Simulation summary

| formula | case | theory | remark | computed mean energy of the second-lowest Sn p level in the gap (above the valence band edge) [eV] | computed bottom of the second-lowest Sn p level in the gap (above the valence band edge) [eV] | computed top of the second-lowest Sn p level in the gap (above the valence band edge) [eV] | filling of the second-lowest Sn p level in the gap [%] | share on Sn of the second-lowest Sn p level in the gap [%] |
|---|---|---|---|---|---|---|---|---|
| heavily Sn-doped 4H-SiC (P6_3mc) with 2.78% substitution on the C sublattice (1.3×10²¹ cm⁻³) | periodic supercell, dopant charge state q = 0, h site next to 4 Si, undoped r2SCAN cell parameters, site point group 3m, SOC not included | HSE06 on r2SCAN geometries | not checked against measurements; another form is close in energy, and other methods may prefer it; the valence band edge is ill-defined | 0.510 | 0.400 | 0.540 | 100 | 33 |